Computed values

We ran r2SCAN+rVV10 on a free-standing (110) slab of tetragonal (P42/nmc) HfO2 with 6 cation layers (indexed with a = 3.6 Å, b = 3.6 Å, c = 5.2 Å, coverage of 4 H2O per 26 Å² on each surface) (remark: not checked against measurements) and found that its formation energy relative to monoclinic P21/c bulk and gas-phase H2O at 0 K is -194.5 meV per cation and its energy of the parent bulk crystal relative to the bulk monoclinic (P21/c) phase is 127.8 meV per cation.